DFT results

Q: What does HSE06+D3(BJ) give for an O vacancy near the interface of amorphous Al2O3 on monolayer MoS2 (layer: amorphous Al2O3, distance from interface 2: 5.3 Å, bonded atoms: 3 Al) (remark: one site in one model; a metastable level; this method missed its lab check; includes rebonding)?
A: The Franck–Condon level for the 0 → +1 charge change, measured up from the VBM of monolayer MoS2 is 0.23 eV, the energy gained by relaxing the defect in charge state +1 from the geometry of charge state 0 is 1.90 eV and the 1D configuration coordinate offset ΔQ, charge states +1/0 is 7.3 amu^½ Å.